First-principles data

Q: What does r2SCAN+rVV10 give for the reaction As-As + H2O → As-OH + H-As of one molecule with one As-As bond in As2Se3 glass (at one 2.57 Å bond picked as typical, with the attacked As bonded to 2 Se and 1 As, and the leaving As to 2 Se and 1 As at angles of 96° and 97° to the bond, before the molecule comes) (remark: a learned potential made the glass)?
A: The Bader charge on the attacked As atom is 0.36 e and the net Bader charge on the departing As is 0.33 e.